Computed values

CCSD(T)//ωB97X-D3(BJ) gives the formation of the loosely bound complex HOCHCH2OH⁻ and a free H atom by DEA to HOCH2CH2OH in the gas phase (parent molecule: ethylene glycol) (remark: not checked against measurements) a thermochemical threshold E_th(0 K) of 1.30 eV.
LAK on r2SCAN geometries gives an In atom (bonded to 5 O; 3.82 Å from the defect) at an O vacancy holding one H (charge -1; as H on metal; the missing O was bonded to 2 In and 2 Zn; nearest metals Zn at 1.8 Å, Zn at 1.9 Å, In at 2.1 Å, In at 2.5 Å and Zn at 3.6 Å) in amorphous multicomponent oxide with In, Ga and Zn cations in a mole ratio of 4:2:3 (remark: such values missed their lab check, which had only other elements; a learned potential made the glass; it may ionize in a larger cell; metals trap two of the electrons, and in HSE06 such forms are almost never as stable as charge +1) a ¹¹⁵In nuclear quadrupole coupling constant (C_Q) of 221 MHz.
r2SCAN+rVV10 gives a slab model of the tetragonal Hf0.5Zr0.5O2 (101) surface (P42/nmc, free-standing, 8 cation layers) (indexed on a 3.6 × 3.6 × 5.2 Å cell, Hf and Zr in alternate planes, in-plane lattice relaxed, with areas as cut, bare) (remark: not checked against measurements) an average bond distance in metal layer 1 counting from the face with the higher vacuum energy of 2.162 Å, an average bond distance in metal layer 2 counting from the face with the higher vacuum energy of 2.151 Å, an average bond distance in metal layer 3 counting from the face with the higher vacuum energy of 2.144 Å, an average bond distance in metal layer 4 counting from the face with the higher vacuum energy of 2.139 Å, an average bond distance in metal layer 5 counting from the face with the higher vacuum energy of 2.139 Å and an average bond distance in metal layer 6 counting from the face with the higher vacuum energy of 2.144 Å.
HSE06//r2SCAN+rVV10 gives the reaction HBr(g) → HBr(surface, split or whole) on fully dehydroxylated, siloxane-bridged α-quartz SiO2(0001) following uptake of 1.4 HBr/nm² on the clean surface (1.44 nm² cell) (remark: not checked against measurements; a rebuilt layer, which a real surface needn't reach) an average reaction energy from zero to this coverage of -0.62 eV and a coverage-averaged reaction energy, 0.7 nm⁻² → this coverage of -0.61 eV.
transition-state theory on rev-vdW-DF2//r2SCAN+rVV10 gives dichlorobis(cyclopentadienyl)hafnium adsorbed on a full inhibitor layer of acetylacetone (enol) (bound by Hacac → C5H7O2* + ½ H2; 2.7 per nm²) on clean W(110) (1.48 nm² cell, gas at 10 Pa) (remark: not checked against measurements; with estimated vibrations) a log10 of the fractional coverage of physisorbed or chemisorbed intact molecules in equilibrium with the gas at 250 °C, not counting reactions of -10.3.
optB88-vdW//r2SCAN+rVV10 predicts that the reaction MoCl5 → MoCl4* + Cl* at a full inhibitor layer of acetic acid (bound by AcOH + OH* → C2H3O2* + H2O; 5.4 per nm²), less one molecule per cell, on amorphous Al2O3 with 7.2 OH per 100 Å² of surface (1.11 nm² cell) (remark: not checked against measurements; a structure isn't fully relaxed; from a constrained structure, not a true saddle; one patch of a glass that a learned potential made; the reference layer relaxed to a lower form; the slab has a lower form) has an energy of the transition state with respect to the separated reactants of 1.25 eV, an activation energy from the adsorbed state of 2.56 eV and a TS energy on the inhibited surface relative to that on the uninhibited surface, each at its best site of 2.83 eV.
RPBE gives Hf in hcp Ru at the symmetric tilt grain boundary with boundary plane (10-11) and rotation axis [1-210] (one solute atom per 0.66 nm²) (remark: only its sign in r2SCAN was checked against measurements) a Rice-Wang change in work of separation per solute atom, solute at its most stable site on either fracture surface (negative if embrittling) of -0.56 eV.
r2SCAN + transition-state theory with r2SCAN vibrations predicts that tetragonal titanium trialuminide in I4/mmm, #139 (0.2 at.% excess Al, D022 structure) (remark: this method missed its lab check on diffusion in compounds) has a local Arrhenius slope −k_B ∂ln D/∂(1/T) at 300 °C for net-transport, non-tracer D of Al within the basal plane of 3.07 eV, a base-10 logarithm of the in-plane (basal) diffusion coefficient of Al for net transport rather than tracer motion, in cm²/s, at 100 °C of -43.1, a base-10 logarithm of the in-plane (basal) diffusion coefficient of Al for net transport rather than tracer motion, in cm²/s, at 300 °C of -28.7, a base-10 logarithm of the in-plane (basal) diffusion coefficient of Al for net transport rather than tracer motion, in cm²/s, at 400 °C of -24.6, a pre-exponential factor of the net-transport (non-tracer) diffusion coefficient of Al in the basal plane of 0.02 cm²/s and an activation volume for net-transport (non-tracer) diffusion of Al in the basal plane of 0.58 atomic volumes.
rev-vdW-DF2 predicts that cod adsorbed on Al-terminated θ-CuAl2(001) (cod: 1,5-cyclooctadiene) (remark: this method missed its lab check on binding energies) has a Gibbs adsorption energy within the harmonic approximation at 200 °C and 10 Pa of 0.05 eV, a Gibbs adsorption energy within the harmonic approximation at 300 °C and 10 Pa of 0.33 eV and a Gibbs adsorption energy within the harmonic approximation at 400 °C and 10 Pa of 0.61 eV.
PW6B95-D3(BJ)//ωB97X-D3(BJ) gives the reactant complex of the gas-phase reaction HF + Si(OH)3(Si(OH)3) → SiH(OH)3 + SiF(OH)3 (singlet; second reactant: a molecular model of an oxygen vacancy, which is an Si-Si bond; surface modeled: silica) (remark: not checked against measurements) a H_rel (298 K, separated reactants as zero) of -44.8 kJ mol⁻¹.
r2SCAN+rVV10 predicts that the etch step (*Si)2SiF2 + H2O(g) → (*Si)SiF2(OH) + *SiH (H2O breaking the Si-Si back bond; once the site has reacted with 1 F2) on Si(111) surface with each topmost Si atom bonded to one F atom (1.15 nm² cell) (remark: this method missed its lab check on barriers; a higher saddle may lie on the way; an adsorbed atom starts beneath the surface; the saddle covers only a later part of the step) has an activation barrier relative to the adsorbed reactants of 0.90 eV, an energy of the transition state with respect to the infinitely separated reactants of 0.52 eV and a largest energy rise from any state to a later one on the reaction profile (overall barrier) of 0.90 eV.
a collision-limit estimate on CCSD(T)//PBE0-D3(BJ) predicts that the gas-phase reaction InMe2(SiH3) → InMe(SiH3) + Me (remark: not checked against measurements) has a log10 of an upper bound on the high-pressure rate constant in s⁻¹ at 200 °C of -11.4, a log10 of an upper bound on the high-pressure rate constant in s⁻¹ at 300 °C of -6.4 and a log10 of an upper bound on the high-pressure rate constant in s⁻¹ at 400 °C of -2.8.
HISS gives substitutional F at the O site in a-InGaZnO with In:Ga:Zn = 3:2:1 (at an O site originally bonded to Ga at 1.97 Å, In at 2.12 Å, In at 2.19 Å, In at 2.22 Å, Fermi level at the conduction band minimum, against ½F2 and ½O2) (remark: a learned potential made the glass; not checked against measurements; one site in one model) an E_f (q = +1) of -0.76 eV and an E_f (q = -1) of 1.74 eV.
r2SCAN-D4//ωB97X-D3(BJ) gives the gas-phase dissociative ionization e⁻ + HfF4(PMe3) → HfF4 + PMe3⁺ + 2 e⁻ (remark: not checked against measurements) a thermochemical threshold E_th(0 K) of 8.44 eV.
r2SCAN + transition-state theory with a kT/h prefactor predicts that an O vacancy near the interface of amorphous Al2O3 on bixbyite In2O3(001) (5.1 Å into the amorphous Al2O3 from interface 2, total charge +1, reaction: H in the O vacancy → the vacancy + H on a nearby anion) (remark: one path at one site in one model; an end point may not be fully relaxed; not checked against measurements) has a base-10 logarithm of the zero-point-corrected forward rate in s⁻¹ at 125 °C of -21.0 and a base-10 logarithm of the zero-point-corrected forward rate in s⁻¹ at 400 °C of -6.9.
rev-vdW-DF2 gives the Al3Ta(110) slab with one Ni atom substituted at the Ta site 1.3 Å below its Al-terminated surface a perpendicular height of nickel measured from the outermost atoms of the clean surface of -1.52 Å, a Ni displacement from the ideal lattice site of 0.26 Å, a r(Ni–nearest Al) of 2.40 Å, a net charge on nickel (Bader partitioning) of -1.05 e and a maximum displacement of the host atoms of 0.13 Å.